Calculated properties

O-covered (8.9 atoms/nm²), Al/Rh-terminated RhAl(110) surface with one H adatom added, lateral cell area: 1.01 nm²
functional: rev-vdW-DF2
remark: this method missed its lab check on clean surfaces; the surface itself rearranges; may include a further rebuilding of the surface
formation energy referenced to gas-phase H₂: -0.27 eV
shift in adsorption energy vs. the clean surface (positive if weaker): 0.22 eV

clean (1̄11)-oriented monoclinic HfO₂ surface, C atom (bonded to 3 H and C; one of 2 alike) of intact adsorbed acetone, adsorption density 0.76 nm⁻²
functional: r2SCAN ΔSCF on r2SCAN+rVV10 geometries
remark: not checked against measurements; a bond of the surface opens
core-level C 1s binding-energy shift relative to C bonded to 3 H and C in gaseous acetone: -1.60 eV
initial-state part of the C 1s shift (relative to C bonded to 3 H and C in gaseous acetone): -0.32 eV
final-state (screening) part of the C 1s shift (relative to C bonded to 3 H and C in gaseous acetone): -1.28 eV

sphalerite-type AlN with Mg and V occupying 25% and 12.5% of the cation sublattice, respectively, zero pressure, one Al₃₀Mg₁₂V₆N₄₈ SQS
functional: r2SCAN+rVV10
cell volume per cation: 22.11 Å³

diamond (C), substitutional I atom (IC), net charge: +2, unpaired electrons: 1, free-carrier scattering omitted
functional: r2SCAN + T-matrix and Boltzmann transport
remark: this method missed its lab check on dopants that give free carriers; leaves out scattering by the defect's spin or reorientation
lattice thermal conductivity at 300 K for a defect concentration of 1 × 10¹⁷ cm⁻³: 2300 W m-1 K-1
κL at 300 K with 1 × 10¹⁸ defects/cm³: 2040 W m-1 K-1
κ_lat(300 K) at a defect concentration of 1×10¹⁹ cm⁻³: 1180 W m-1 K-1
lattice thermal conductivity at 300 K for a defect concentration of 1 × 10²⁰ cm⁻³: 321 W m-1 K-1

3R-MoS₂ in R3m, Al interstitial defect (Alᵢ), Δμi = 0 for all elements, relative to the elemental phases
functional: HSE06
remark: a lower state may be missing; not checked against measurements
formation energy E_f of the defect with charge +3 for a Fermi level at the top of the valence band: 0.17 eV

Ge, complex formed by a substitutional Si atom and a substitutional In atom (SiGe–InGe), at the measured lattice, charge -1, atom: Si with 3 Ge at 2.39 Å and 1 In at 2.52 Å, part of the defect
functional: r2SCAN
ground-state q_Bader(Si): 0.24 e

amorphous In-Zn oxide (In:Zn = 1:3), O atom (bonded to 1 In and 3 Zn; 3.05 Å from the defect) at interstitial H (charge -1; as a hydroxyl; nearest metals Zn at 2.3 Å, Zn at 2.5 Å, Zn at 2.7 Å, In at 2.7 Å and In at 2.7 Å)
functional: r2SCAN
remark: not checked against measurements; a learned potential made the glass; it may ionize in a larger cell; metals trap two of the electrons, and in HSE06 such forms are almost never as stable as charge +1; without the cell's charged background, about 0.2 eV higher per unit of positive charge; with the core hole its sign may differ
O 1s binding energy shift without final-state effects, relative to the O average in the defect-free film: -0.33 eV
initial-state contribution to the O 1s binding energy shift, referenced to the same atom with no defect present: 0.00 eV

surface-bound CH₃OH on aluminum-terminated NiAl(100)
functional: detailed balance with unit sticking on r2SCAN+rVV10//rev-vdW-DF2
remark: the same calculation in rev-vdW-DF2 missed its lab check on binding energies
log₁₀ of the desorption rate coefficient in s⁻¹ at 200 °C: 4.5
log₁₀ of the desorption rate coefficient in s⁻¹ at 300 °C: 6.5
log₁₀ of the desorption rate coefficient in s⁻¹ at 400 °C: 7.9

amorphous In-Ga-Zn oxide (In:Ga:Zn = 2:3:1), O atom (neighbours Ga at 1.86 Å (which has 4 O), Zn at 1.88 Å (4 O), In at 2.10 Å (6 O)), defect-free, quenched sample 8, 1 eV broadening, energy scale calibrated to ZnO's measured peak
functional: LAK with a full core hole on r2SCAN geometries
remark: such values missed their lab check; a learned potential made the glass
X-ray absorption onset E_onset at the O K edge (0.25 Mb criterion): 532.07 eV
O K-edge XAS intensity-weighted average energy (IWAE, 528–548 eV): 538.38 eV
1st peak energy in O K-XANES (of 2 peaks): 533.9 eV
O K-edge absorption peak energy (2nd of 2 peaks): 538.7 eV

In-Zn-O in the amorphous phase (In:Zn at. ratio 5:1), O atom (neighbours In at 2.10 Å (which has 5 O), In at 2.11 Å (6 O), In at 2.14 Å (5 O), In at 2.34 Å (6 O); 2.11 Å from the defect) at an O vacancy (charge +2; the missing O was bonded to 4 In; nearest metals In at 2.1 Å, In at 2.4 Å, In at 2.6 Å, In at 3.1 Å and In at 3.1 Å)
functional: HSE06 on r2SCAN geometries
remark: such values missed their lab check; a learned potential made the glass; the sign means little, as η is near 1
electric quadrupole coupling constant C_Q of the O-17 nucleus: 2.70 MHz
electric-field-gradient (EFG) asymmetry η: 0.92

P solute at the Σ13 (510)/[001] symmetrical tilt grain boundary of fcc Cu, area per solute atom of 0.98 nm²
functional: r2SCAN
remark: only its sign was checked against measurements
Rice-Wang strengthening energy per solute atom (positive = strengthening, negative = embrittling), solute left at its as-cleaved site: -0.77 eV
ΔW_sep per unit area, no solute redistribution after cleavage: -0.13 J/m^2

wurtzite-type AlN with magnesium substituted on 8.33% and silicon on 8.33% of the cation sites, film orientation (0001), biaxial strain -1%, one Al₄₀Mg₄Si₄N₄₈ SQS, switching path: uniform, via layered hexagonal
functional: r2SCAN+rVV10
remark: not checked against measurements
ferroelectric switching barrier: 498.9 meV per formula unit
energy of the switched state referenced to the as-built state, dopants staying on the same sites: 2.1 meV per formula unit
spontaneous polarisation along c, taken as half the switched charge: 140.0 μC/cm²

a-InGaZnO (In:Ga:Zn = 1:4:1), O atom (bonded to 1 In and 2 Ga; 3.22 Å from the defect) at an O vacancy (charge +2; the missing O was bonded to 3 In and 1 Ga; nearest metals In at 2.4 Å, In at 2.5 Å, In at 2.5 Å, Ga at 2.5 Å and Ga at 3.2 Å)
functional: r2SCAN
remark: such values missed their lab check; a learned potential made the glass; includes a lasting rearrangement of the glass
electric quadrupole coupling constant C_Q of the O-17 nucleus: 6.56 MHz
electric-field-gradient (EFG) asymmetry η: 0.55

o-ZrO₂ (Pca2₁, polar), epitaxial constraint: polar phase (011), biaxial strain +3%, orientation chosen by lowest energy for this phase
functional: LDA
remark: not checked against measurements
total energy difference with respect to the Pca2_1 ferroelectric film: 0.0 meV per formula unit

AsGa, complex formed by the As vacancy and substitutional Si on the As site (VAs–SiAs), total magnetization (μB): 1 for q = +1, 0 for q = 0
functional: DD-r2SCAN
remark: one charge is never the lowest (negative U); such values missed their lab check
ΔE_rel at q = 0, initial geometry q = +1: 0.62 eV

bare MgO (100) substrate, surface Mg atom (bonded to 5 O; 2.2 Å below the adsorbate-free surface's top heavy atom) beside intact adsorbed SiHCl3, adsorption density 0.71 nm⁻²
functional: r2SCAN ΔSCF on r2SCAN+rVV10 geometries
remark: its lab check passed, but had no case like this; a bond of the surface opens
Mg 2p3/2 core-level shift with respect to the substrate line: 0.47 eV
Mg 2p3/2 core-level shift excluding final-state screening, relative to the same line of the substrate: 0.48 eV
Mg 2p3/2 XPS shift due to final-state effects, measured from the substrate's own peak: -0.01 eV

an O vacancy near the interface of SiO2 on the polar faces of Al0.25Ga0.75N, 1.4 Å into the amorphous SiO2 from interface 2, the N face, (000-1), of Al0.25Ga0.75N against SiO2, at a site bonded to 2 Si
functional: TASK
remark: one site in one model; a metastable level in HSE06; not converged with the cell's size; the same calculation in HSE06 missed its lab check
+2/+1 CTL relative to the Al₀.₂₅Ga₀.₇₅N VBM: 2.31 eV

Al(CH₃)₂ on the Al/Sc-terminated Al₃Sc(111) surface at an initial Sc adatom coverage of 10.3 nm⁻², lateral cell area: 1.16 nm²
functional: rev-vdW-DF2
shortest Al–Sc bond length between adsorbate and surface: 2.74 angstrom
shortest C–Sc bond length between adsorbate and surface: 2.36 angstrom
intra-adsorbate Al–C bond length: 2.12 angstrom
longest carbon-hydrogen bond length in the adsorbate: 1.12 angstrom

In₂O₃ (amorphous), reaction In-O + NH3 → In-NH2 + H-O of one molecule with one In-O bond, lowest identified by screening such bonds
functional: rev-vdW-DF2 on r2SCAN+rVV10 geometries
remark: the same calculation in r2SCAN+rVV10 missed its lab check on reaction energies; a learned potential made the glass; the search is unsure in glasses with a metal
ΔEr with respect to the isolated gas molecule and the empty glass host (exothermic if < 0): 0.54 eV

vacuum-separated Hf₀.₅Zr₀.₅O₂ (010) slab containing 5 cation layers and constructed from the monoclinic structure (space group P21/c), Hf/Zr/Hf/Zr plane sequence, bare faces
functional: r2SCAN+rVV10
remark: this method missed its lab check
cation layer 1–2 spacing change vs. bulk (layer 1 at surface, avg. of both sides): -8.2 %
cation layer 2–3 spacing change vs. bulk (layer 1 at surface, avg. of both sides): 0.9 %

reaction Ir(hfac)(CO)2* → Ir(CO)2* + hfac* on Ir(211) precovered with 5.5 CH3 per nm², 1.82 nm² cell, hfac: hexafluoroacetylacetonate
functional: harmonic transition-state theory on optB88-vdW//rev-vdW-DF2
remark: the same calculation in rev-vdW-DF2 missed its lab check on clean surfaces' barriers; may be too fast, as any rise to the separated fragments isn't counted
decadic logarithm of the forward rate coefficient in s⁻¹ at 200 °C: 8.2
decadic logarithm of the forward rate coefficient in s⁻¹ at 300 °C: 9.1
decadic logarithm of the forward rate coefficient in s⁻¹ at 400 °C: 9.7
log10 of the reactive uptake coefficient at 300 °C, excluding site blocking by the layer: 0.0

gas-phase oxidative addition Rh(hfac)(CO)₂ + SiH₂Cl₂ → RhH(SiHCl₂)(hfac)(CO)₂, hfac = 1,1,1,5,5,5-hexafluoropentane-2,4-dionate, hfac: hexafluoroacetylacetonate
functional: PBE0-D3(BJ)//ωB97X-D3(BJ)
remark: the same calculation in ωB97M-V missed its lab check on transition metals' reaction enthalpies
ΔH_rxn at 298 K: -9.2 kJ mol⁻¹

amorphous In-Ga-Zn oxide (In:Ga:Zn = 3:1:2), 12 O atoms (those within 4 Å of the defect) at an O vacancy (charge 0; the missing O was bonded to 3 In and 1 Ga; nearest metals In at 1.9 Å, In at 2.1 Å, In at 2.3 Å, Ga at 2.9 Å and Zn at 3.3 Å)
functional: r2SCAN
remark: not checked against measurements; a learned potential made the glass
mean initial-state O 1s core-level shift (CLS) in binding energy vs. the same atoms without the defect: -0.04 eV

O-covered ZrN(100) at a coverage of 1.2 O atoms/nm², starting from the clean surface, reaction 1/2 O2(g) → O(surface), A = 0.84 nm² per surface cell
functional: r2SCAN+rVV10
remark: not checked against measurements; a rebuilt layer, which a real surface needn't reach
average ΔE of reaction over the coverage range from zero to the present coverage: -3.63 eV

bare (111)-oriented rhodium surface, ordered monolayer of the thiol C10H5F17S (R-SH → RS* + ½ H2, R = 1H,1H,2H,2H-perfluorodecyl), coverage 2.68 molecules nm⁻², 1 per surface cell
functional: rev-vdW-DF2
number of gauche dihedrals in the tail chains: 0 per cell
average number of bonds anchoring the adsorbate to the surface: 3 per molecule
mean d(S_mol–Rh_surf): 2.51 angstrom

β-Si3N4(0001) with 6.0 NH2 and 6.0 NH per nm², band of the antisymmetric N-H stretch of weakly hydrogen-bonded NH2 bonded to Si (5 modes per cell) at the reacting site before the step Ru(dmbd)(CO)3 → Ru(dmbd)(CO)2* + CO (dmbd = 2,3-dimethylbutadiene), 1.5 nm² cell
functional: r2SCAN+rVV10
remark: such values missed their lab check in r2SCAN+rVV10; rough for a hydrogen-bonded group
Morse-estimated fundamental ν01: 3441 1/cm

amorphous In-Ga oxide (In:Ga = 2:1), O atom (bonded to 3 In; 3.96 Å from the defect) at an O vacancy (charge 0; the missing O was bonded to 1 In and 2 Ga; nearest metals Ga at 1.7 Å, Ga at 2.0 Å, In at 2.4 Å, In at 2.9 Å and Ga at 3.7 Å)
functional: r2SCAN
remark: such values missed their lab check; a learned potential made the glass; it may ionize in a larger cell
electric quadrupole coupling constant C_Q of the O-17 nucleus: 3.85 MHz
electric-field-gradient (EFG) asymmetry η: 0.56

5-atom silver cluster supported on monolayer SnS₂ in the 1T phase, lowest-energy structure found, unreacted with the surface
functional: r2SCAN+rVV10
remark: this method missed its lab check
binding energy per atom relative to isolated adatoms (positive = bound): 0.31 eV
energy cost of splitting off one atom as an isolated adatom: 0.39 eV
energy per atom above the bulk-metal reference: 1.10 eV
binding energy per atom relative to free atoms (positive = bound): 2.07 eV
splitting energy into 3-atom + 2-atom adsorbed clusters: 1.22 eV

a-La₂O₃/a-SiO₂ interface with a nearby oxygen vacancy, 0.3 Å into the amorphous SiO2 from interface 1, total charge 0, reaction: the O vacancy + H2 → 2 H on its cations
functional: r2SCAN+rVV10 + transition-state theory with a kT/h prefactor
remark: one path at one site in one model; the H2 is bound to the site; not checked against measurements
log10(k_rev/s⁻¹) with zero-point energy correction at 125 °C: 1.6
log10(k_rev/s⁻¹) with zero-point energy correction at 400 °C: 6.5

amorphous MgSiO3, reaction Mg-O + H2 → Mg-H + H-O of one molecule with one Mg-O bond, at the bond with the lowest transition state found
functional: rev-vdW-DF2 on r2SCAN+rVV10 geometries
remark: barely checked against measurements; a learned potential made the glass; probably about 0.2 eV too low, to judge by coupled cluster on molecules; the search is unsure in glasses with a metal; a higher saddle may lie on the way
barrier to reaction from the molecule's energetically most favourable state beside the bond: 0.83 eV

Co5 adsorbed on the α-cristobalite SiO₂(101) surface with 4.9 Si-H groups per nm², lowest-energy structure found, unreacted with the surface
functional: PBEsol
remark: the same calculation in r2SCAN+rVV10 missed its lab check; may include a change of the surface itself; rests on an intact structure that is metastable against reacting with the surface; the heaped form may be barely stable, or a saddle
binding energy per atom relative to isolated adatoms (positive = bound): 2.85 eV
energy per atom above the bulk-metal reference: 2.56 eV
binding energy per atom relative to free atoms (positive = bound): 3.26 eV
splitting energy into 3-atom + 2-atom adsorbed clusters: 3.34 eV

interstitial H in amorphous In-Si oxide (In:Si = 14:1), 152-atom sample no. 2, Fermi level at the conduction band minimum, against ½H2
functional: HSE06
remark: a learned potential made the glass; not checked against measurements
min. E_f over sites (charge state +1): -1.48 eV
formation energy at the energetically preferred site for net charge -1, taking only the hydride form for the -1 state: 1.20 eV